Computed values

formula & case & functional & remark & result \\
\hline
La-substituted wurtzite AlN (8.33% cation-site substitution) & (0001) film, +3% epitaxial strain, one Al$_{44}$La$_4$N$_{48}$ SQS supercell & PBEsol & not checked against measurements & v$_L$ along c at constant D 8.92 km s⁻¹ \\
dried a-SiO$_2$ with strained, exposed Si sites and 1.4 free OH/nm² & tetrakis(ethylmethylamido)hafnium adsorbed, 1.45 nm² supercell & r2SCAN+rVV10 & one patch of a glass that a learned potential made; the slab has a lower form & closest Hf···O contact, Hf of the molecule to O of the surface 2.05 angstrom; closest N···Si contact, N of the molecule to Si of the surface 1.84 angstrom; maximum relative elongation of the molecule's Hf–N bonds on adsorption 17 %; Bader net charge of the adsorbate 0.02 e \\